We ran r2SCAN with half a core hole on an O atom (neighbours Ga at 1.90 Å (which has 4 O), Zn at 1.95 Å (4 O), In at 2.18 Å (5 O), In at 2.36 Å (6 O); 2.63 Å from the defect) at an O vacancy (charge 0; the missing O was bonded to 1 In, 1 Ga and 2 Zn; nearest metals Ga at 1.5 Å, Zn at 1.5 Å, In at 2.2 Å, Zn at 2.5 Å and Zn at 3.6 Å) in amorphous phase of InGaZnO₄ (3 K/ps quench) (remark: such values missed their lab check; a learned potential made the glass) and found that its shift of the onset of the O K-edge absorption (relative to the same atom without the defect) is -0.46 eV and its shift of the centroid of the O K-edge absorption (relative to the same atom without the defect) is -0.24 eV.